With HSE06, we obtain for a complex of O-site F and Hf-site La (F_O–La_Hf) in polar orthorhombic hafnium oxide [Pca21] (charge +1, spin 1/2, on the O site with 3 Hf at a mean 2.10 Å, about C1 symmetry, nucleus: Hf with 7 O at 2.03 to 2.26 Å, 4.01 Å from the atom with the most spin) (remark: a lower, rearranged state exists; the electron may be partly the host's own; the isotropic part lacks core polarization) a Hf-177 isotropic HFCC of 14.0 MHz and an axial part (A∥ − A_iso)/2 of the ¹⁷⁷Hf hyperfine tensor of 5.02 MHz.